compound; symmetry; system; method; remark; surface energy [J/m2]
KBaBi(111) surface; Pnma; -; r2SCAN+rVV10; -; 0.5
YAg₂Zn₂V₃O₁₂(001) surface; I4₁/acd; -; r²SCAN; -; 1.0
Cu₂B₂Se₃S(101) surface; C2; -; r²SCAN; -; 0.4
LiMgAgSi(331) surface; F4̄3m; -; r2SCAN+rVV10; -; 0.8
RbBaAsSe₄(100) surface; Pnma; -; r2SCAN+rVV10; -; 0.2
K₂RuSnH₆(210) surface; Fm3̄m; -; r²SCAN; perhaps lowered by a distortion; 0.2
Cs6O; I4/mmm; (101) surface; r²SCAN; perhaps lowered by a distortion; 0.1
K₂NaAgAl₄S₈(201) surface; P2₁/c; -; r2SCAN+rVV10; -; 0.7
BiTeSe₃(111̄) surface; P2₁/m; -; r2SCAN+rVV10; perhaps lowered by a distortion; 0.2
Y₃Ta₃OsIr₄PtSb₆(011) surface; Pmm2; -; r²SCAN; may be polar; 1.7
Ba₂PbSbO₆(112) surface; C2/m; -; r²SCAN; -; 0.7
Ti₂CO(101̄7) surface; R3̄m; -; r²SCAN; -; 1.8
ScCo₂In(001) surface; Pmma; -; r²SCAN; -; 1.1
AlTi₄N₅(110) surface; I4/mmm; -; r²SCAN; -; 1.5
CrTc₂C₂(202̄1) surface; P6₃/mmc; NM calculation; GGA-PBEsol; -; 3.5
Cs₂WO₃S(101̄0) surface; P3̄; -; r²SCAN; perhaps lowered by a distortion; 0.1
galena (PbS); -; (210) face; r²SCAN; -; 0.3
ordered Ge₀.₇₅Si₀.₂₅O₂(022̄1) surface; P3₂21; -; r²SCAN; -; 1.3
Ag₂ZnTiTe₄(001) surface; I4̄2m; -; r²SCAN; -; 0.1
Li₄Cu₂Te₃(011̄1) surface; P3̄m1; -; r2SCAN+D4; -; 0.3
karrooite (MgTi₂O₅); -; (110) face; r2SCAN+rVV10; -; 1.0
NiV₂O₆(010) surface; P2₁/c; -; r²SCAN; -; 0.8
LaNdRhIrO₆(112̄) surface; P2₁; -; r²SCAN; may be polar; 1.7
NaI; P63/mmc; (11-20) surface; r²SCAN; -; 0.1